DFT results

We ran DFT (r2SCAN) on Cu2PtSi (Immm) and found that its heat of formation is -0.3 eV/atom.
When YTiO3F (C2/m) is calculated with DFT (r2SCAN), the heat of formation is -3.7 eV/atom.